First-principles data

Calculations on trigonal Hf4S6Se4Ti in P3m1 (-0.5% uniaxial strain parallel to [1-100]) with rVV10 yield a calculated energy gap of 0.19 eV.
With r2SCAN meta-GGA, we obtain for Ca2VO4 in I4/mmm a density of states N(E) averaged over approximately E_F ± 0.2 eV of 0.271 states/eV per atom, a near-E_F spin polarization of 93.05 % and a maximum local spin moment of 0.815 Bohr magnetons.
Calculations on NaAg4Br5 in I4/mmm (-1.6% biaxial strain in the (001) plane) with MACE-MPA-0 (machine-learned potential) yield a softest optical mode frequency at q = 0 (negative if unstable) of 20.93 cm⁻¹.
Calculations on tetragonal Mg5PdSn in P4/mmm with rev-vdW-DF2 yield a ΔH_f of -0.27 eV atom⁻¹.
With r2SCAN meta-GGA, we obtain for Pd3Cu2 in R-3m (at 8 GPa) (remark: without LO-TO splitting) a maximum zone-center phonon frequency (no LO-TO splitting) of 266 cm⁻¹.
Calculations on monoclinic KO6Rb in C2/m with r2SCAN meta-GGA yield a mean atomic volume of 17.0 A^3/atom.
With DFT (PBEsol), we obtain for rhombohedral ClF6Rb in R-3m (remark: without LO-TO splitting) a maximum zone-center phonon frequency (no LO-TO splitting) of 590 cm⁻¹.
With DFT (PBEsol), we obtain for monoclinic F4La3Te4Y in P2/m a calculated energy gap of 0.60 eV.
With MACE-MPA-0 (machine-learned potential), we obtain for SrMg2Ti2O7 in Imm2 (-3% uniaxial strain along [100]) a mean atomic volume of 11.6 A^3/atom.
With r2SCAN meta-GGA, we obtain for tetragonal digallium pentatelluride (Ga2Te5) in I4/m ((001) plane strained biaxially by +2.4%) (remark: without LO-TO splitting) a maximum zone-center phonon frequency (no LO-TO splitting) of 234 cm⁻¹.
With PET-OMAD-S+D3(BJ) (machine-learned potential), we obtain for GaBrI2 in C2/m (at 4.5 GPa) (remark: without LO-TO splitting) a maximum zone-center phonon frequency (no LO-TO splitting) of 298 cm⁻¹.
With PET-OMat-S (machine-learned potential), we obtain for orthorhombic Hg2MgSe2Te in Imm2 (remark: without LO-TO splitting) a maximum zone-center phonon frequency (no LO-TO splitting) of 265 cm⁻¹.
Calculations on C2Cl4S2 in P21/c (at 6 GPa) with PET-OMat-S+D3(BJ) (machine-learned potential) (remark: without LO-TO splitting) yield a maximum zone-center phonon frequency (no LO-TO splitting) of 840 cm⁻¹.
Calculations on rhombohedral GeSc2Te4 in R-3m ((0001) plane strained biaxially by +1%) with r2SCAN+rVV10 yield a softest optical mode frequency at q = 0 (negative if unstable) of 43.84 cm⁻¹.
With DFT (PBEsol), we obtain for cubic AgF6Fr2Ga in Fm-3m ((111) plane strained biaxially by -0.75%) a softest optical mode frequency at q = 0 (negative if unstable) of 57.64 cm⁻¹.
With DFT (PBEsol), we obtain for orthorhombic magnesium orthosilicate (Mg2SiO4) in Fddd a softest optical mode frequency at q = 0 (negative if unstable) of 82.88 cm⁻¹.